DFT results

| crystal | space group | system | theory | remark | top optical phonon [cm-1] |
|---|---|---|---|---|---|
| 2H-Au | - | -0.5% biaxial strain in the (11-20) plane | SevenNet-l3i5 (machine-learned potential) | without LO-TO splitting | 110 |
| InGa3Sb4 | Pm | - | PBE | without LO-TO splitting | 206 |
| ordered In0.5Ga0.5S | P-6m2, #187 | - | PBE+D3(BJ) | without LO-TO splitting | 332 |
| ZnN2H4Se | P21, #4 | on the lattice of ZnN2H4Te | PBEsol | without LO-TO splitting | 3357 |
| Sc2O2Te | I4/mmm, #139 | - | PBEsol | without LO-TO splitting | 557 |
| Y2PF3 | Cmmm | at 2 GPa | PBEsol | without LO-TO splitting | 535 |
| ZrTa | P-3m1 | - | PBEsol | without LO-TO splitting | 190 |
| cubic K3Bi | - | - | rev-vdW-DF2 | without LO-TO splitting | 112 |
| KBiTe2 | R-3m | -0.8% biaxial strain in the (0001) plane | r2SCAN | without LO-TO splitting | 132 |
| Ga2AlAs2Sb | Imm2, #44 | -0.75% uniaxial strain along [100] | PBEsol | without LO-TO splitting | 358 |
| ordered HfS0.5Se1.5 | P3m1, #156 | +2% biaxial strain in the (0001) plane, other dimensions held | MACE-MPA-0+D3(BJ) (machine-learned potential) | without LO-TO splitting | 288 |
| wurtzite MgTe | - | - | PBEsol | without LO-TO splitting | 261 |
| InGaAlP3 | P3m1 | - | PBEsol | without LO-TO splitting | 435 |
| GeSi5 | I-4m2, #119 | - | PBEsol | without LO-TO splitting | 495 |
| HfWO5 | I4mm, #107 | - | PET-OMAD-S (machine-learned potential) | without LO-TO splitting | 1019 |
| osbornite (TiN) | - | - | r2SCAN | without LO-TO splitting | 523 |
| TiCoBi | F-43m, #216 | on the lattice of ZrCoBi | PBEsol | without LO-TO splitting | 199 |
| ordered Cd0.5Zn0.5S | P-4m2, #115 | on the lattice of CdZnSe2 | PBE+D4+SOC | without LO-TO splitting | 252 |
| ZrTaPdZn | P4mm, #99 | - | MACE-MPA-0 (machine-learned potential) | without LO-TO splitting | 168 |
| SnSi2Ge3 | Cc, #9 | - | PET-MAD-S 1.6 (machine-learned potential) | without LO-TO splitting | 393 |
| CuPt-ordered InP0.5As0.5 | - | -0.5% uniaxial strain along [0001] | PBE+D3(BJ) | without LO-TO splitting | 305 |
| Co2Ni2GeSi3 | Pm | - | SevenNet-l3i5 (machine-learned potential) | doubtful: it relaxed to a cell whose proportions differ from the given one's by over 8%; without LO-TO splitting | 406 |
| L12 PdCu3 | Pm-3m, #221 | - | r2SCAN | without LO-TO splitting | 242 |
| Na2KInF6 | Fm-3m, #225 | - | PET-MAD-S 1.6 (machine-learned potential) | without LO-TO splitting | 550 |